{"compound": "β-Ga2O3", "system": "O position with three nearest neighbors, two of them Ga on octahedral sites", "method": "r2SCAN meta-GGA", "on-site force constant of O (softest direction) [eV/Å²]": 6.2, "on-site force constant of O (intermediate direction) [eV/Å²]": 15.0, "on-site force constant of O (stiffest direction) [eV/Å²]": 27.0}
{"compound": "4H-SiC", "space_group": "P63mc", "system": "interstitial O, 4H polytype, charge -2", "method": "DFT (PBEsol)", "on-site force constant of O (softest direction) [eV/Å²]": 21.4, "on-site force constant of O (intermediate direction) [eV/Å²]": 21.4, "on-site force constant of O (stiffest direction) [eV/Å²]": 24.8}
{"compound": "zinc-blende AlAs", "space_group": "F-43m", "system": "O_As, charge state -1, O relaxed off-center", "method": "r2SCAN meta-GGA", "on-site force constant of O (softest direction) [eV/Å²]": 4.5, "on-site force constant of O (intermediate direction) [eV/Å²]": 9.0, "on-site force constant of O (stiffest direction) [eV/Å²]": 17.2}
{"compound": "cubic BAs", "space_group": "F-43m", "system": "interstitial O, neutral", "method": "DFT (PBEsol)", "remark": "from a small supercell, whose images affect the defect strongly; rough, as an atom is too loosely held to be harmonic", "on-site force constant of O (softest direction) [eV/Å²]": 1.3, "on-site force constant of O (intermediate direction) [eV/Å²]": 10.4, "on-site force constant of O (stiffest direction) [eV/Å²]": 57.0}